{"compound": "As1 Mg2 Ni3", "space_group": "No. 194", "method": "r2SCAN meta-GGA", "mean density of states in a window of roughly ±0.4 eV centred on E_F [states/eV per atom]": 0.483}
{"compound": "Al1 Au3 Ca2 Zn4", "space_group": "No. 115", "system": "neutral aluminum antisite on the gold site (5-fold site), 30-atom supercell", "method": "SCAN+rVV10", "mean density of states in a window of roughly ±0.4 eV centred on E_F [states/eV per atom]": 0.402}
{"compound": "Al1 Co1 Mn2", "space_group": "No. 216", "system": "substitutional zinc impurity at the aluminum site, doped with 12.5% zinc", "method": "r2SCAN meta-GGA", "remark": "doubtful: the run may have ended in a false, metastable or unconverged electronic or spin state", "net spin magnetic moment per cell [Bohr magnetons]": 63, "largest local spin magnetic moment μ_spin [Bohr magnetons]": 3.636}
{"compound": "Cu1 Fe1 Ga2 Hf2 Ir2", "space_group": "No. 115", "method": "r2SCAN meta-GGA", "remark": "doubtful: it includes the strain energy of another functional's geometry", "ΔH_f [eV atom⁻¹]": -0.6}
{"compound": "La1 Ni1 Rh1 Sn2", "space_group": "No. 129", "method": "r²SCAN-L", "remark": "doubtful: it includes the strain energy of another functional's geometry", "ΔH_f [eV atom⁻¹]": -0.7}
{"compound": "La1 Ni1 P2 Sc1 (10-10)", "space_group": "No. 186", "system": "10.4 Å thick", "method": "HISS+SOC", "calculated energy band gap [eV]": 0.0}
{"compound": "Y2Pd3RhGe4", "space_group": "C222", "system": "Pt substituting for Pd (4-fold site), 1 in 9", "method": "HSE06 hybrid DFT", "mean density of states in a window of roughly ±0.4 eV centred on E_F [states/eV per atom]": 0.364}
{"compound": "Co1 Fe6 (11-20)", "space_group": "No. 148", "system": "15.7 Å thick", "method": "r2SCAN meta-GGA", "mean density of states in a window of roughly ±0.2 eV centred on E_F [states/eV per atom]": 0.573, "spin polarization near the Fermi level [%]": -54.16, "largest local spin magnetic moment μ_spin [Bohr magnetons]": 2.984}
{"compound": "In2 Ti9 Zn1", "space_group": "No. 123", "system": "neutral interstitial oxygen atom, 24-atom supercell", "method": "HISS", "mean density of states in a window of roughly ±0.4 eV centred on E_F [states/eV per atom]": 0.643}
{"compound": "ordered TlOCl0.5Br0.5", "space_group": "No. 25", "method": "HSE06+D3", "average volume per atom [Å³/atom]": 22}
{"compound": "C1 N5 Nb4 Ta2", "space_group": "No. 187", "system": "substitutional antimony impurity at the nitrogen site (site 1 of 3), 1 of 20 replaced", "method": "r²SCAN+D3(BJ)", "mean density of states in a window of roughly ±0.4 eV centred on E_F [states/eV per atom]": 0.281}
{"compound": "Ba2 Ca1 O6 Ru1", "space_group": "No. 87", "system": "neutral missing oxygen atom (site 1 of 2), 30-atom supercell", "method": "DFT (PBEsol)", "remark": "not the ground state", "mean density of states in a window of roughly ±0.4 eV centred on E_F [states/eV per atom]": 0.319, "spin polarization near the Fermi level [%]": 76.87, "net spin magnetic moment per cell [Bohr magnetons]": 7.988, "largest local spin magnetic moment μ_spin [Bohr magnetons]": 1.417}
{"compound": "Au1 In1 Ni2", "space_group": "No. 123", "method": "DFT (PBEsol)", "remark": "doubtful: the average over energy may be far from the value at the Fermi level itself, and can even change the other way", "mean density of states in a window of roughly ±0.4 eV centred on E_F [states/eV per atom]": 0.581}
{"compound": "Ge1 Hf1 Ta1 (001)", "space_group": "No. 129", "system": "22.2 Å thick", "method": "optB88-vdW", "calculated energy band gap [eV]": 0.0}
{"compound": "Au1 Mg1 N1 Ni2", "space_group": "No. 123", "system": "substitutional cobalt impurity at the magnesium site, 1 of 6 replaced", "method": "HSE06 hybrid DFT", "remark": "doubtful", "net spin magnetic moment per cell [Bohr magnetons]": 1.829, "largest local spin magnetic moment μ_spin [Bohr magnetons]": 2.036}
{"compound": "CuAu-type NbIr", "system": "substitutional aluminum impurity at the niobium site, doped with 25% aluminum", "method": "DFT-LDA", "mean density of states in a window of roughly ±0.4 eV centred on E_F [states/eV per atom]": 0.681}
{"compound": "ordered In0.2Ga0.8As0.8Sb0.2", "space_group": "No. 8", "method": "DFT (PBEsol)", "average volume per atom [Å³/atom]": 25}
{"compound": "Bi2 Fe1 Hf1 O6 (010)", "space_group": "No. 14", "system": "9.0 Å thick", "method": "r2SCAN meta-GGA", "calculated energy band gap [eV]": 1.0}
{"compound": "Au5 Ca1 Mg1", "space_group": "No. 119", "method": "rVV10", "mean density of states in a window of roughly ±0.4 eV centred on E_F [states/eV per atom]": 0.350}
{"compound": "Ag1 La3 Mg2", "space_group": "No. 123", "method": "r²SCAN+SOC", "mean density of states in a window of roughly ±0.2 eV centred on E_F [states/eV per atom]": 0.962}
{"compound": "Cu2 Hg1 S4 Sn1", "space_group": "No. 121", "method": "r2SCAN meta-GGA", "average volume per atom [Å³/atom]": 21}
{"compound": "Fe3 Mn1 Ni8", "space_group": "No. 22", "system": "substitutional molybdenum impurity at the iron site (next to 12 Ni), 1 of 9 replaced", "method": "r2SCAN meta-GGA", "mean density of states in a window of roughly ±0.4 eV centred on E_F [states/eV per atom]": 0.704, "spin polarization near the Fermi level [%]": -49.77, "net spin magnetic moment per cell [Bohr magnetons]": 49.86, "largest local spin magnetic moment μ_spin [Bohr magnetons]": 3.605}
{"compound": "SrCaAg2", "system": "(110) film, about 11 Å thick, with Mg for the outermost Ca", "method": "r2SCAN meta-GGA", "vacuum work function [eV]": 2.7}
{"compound": "ordered K0.5Na0.5C", "space_group": "No. 62", "method": "r2SCAN meta-GGA", "calculated maximum gap around the Fermi energy [eV]": 4.450, "calculated energy of the lowest unoccupied state relative to the highest occupied state [eV]": 4.450}
{"compound": "wolframite-type gallium tantalate", "space_group": "No. 13", "method": "DFT-LDA", "remark": "doubtful: it includes the strain energy of another functional's geometry", "ΔH_f [eV atom⁻¹]": -2.8}
{"compound": "Ba1 Cu2 Sb2 Se6 (010)", "space_group": "No. 2", "system": "20.4 Å thick", "method": "DFT-LDA", "remark": "doubtful: it includes the strain energy of another functional's geometry", "surface energy per unit area [J/m2]": 0.2}
{"compound": "La2 Ni1 O4", "space_group": "No. 64", "system": "substitutional barium impurity at the lanthanum site, doped with 25% barium", "method": "PBEsol+DMFT", "largest lasting magnetic moment of any d shell in the paramagnetic regime [Bohr magnetons]": 1.716, "instantaneous d-shell moment (maximum over sites) [Bohr magnetons]": 1.811}
{"compound": "La1 Mg1 Ru1", "space_group": "No. 157", "system": "substitutional nickel impurity at the ruthenium site (next to 3 La and 6 Mg), 1 of 9 replaced", "method": "DFT (PBEsol)", "mean density of states in a window of roughly ±0.4 eV centred on E_F [states/eV per atom]": 0.555}
{"compound": "Cs2SrCdCl6", "space_group": "Fm-3m", "system": "neutral Cd-on-Sr antisite, 40-atom cell, from the pure elements", "method": "DFT (PBEsol)", "E_f [eV]": 4.2}
{"compound": "SrMnPdAs2", "space_group": "I-4m2", "method": "MACE-MPA-0 (machine-learned potential)", "remark": "doubtful: it relaxed to a cell whose proportions differ from the given one's by over 8%", "ΔH_f [eV atom⁻¹]": -0.7}
{"compound": "Al3 Mg2 Rh1 (10-10)", "space_group": "No. 194", "system": "9.1 Å thick", "method": "PET-OMat-S (machine-learned potential)", "surface energy per unit area [J/m2]": 0.9}
{"compound": "In2 Mg1", "space_group": "No. 15", "method": "vdW-DF3-opt2", "remark": "doubtful: it includes the strain energy of another functional's geometry", "ΔH_f [eV atom⁻¹]": -0.1}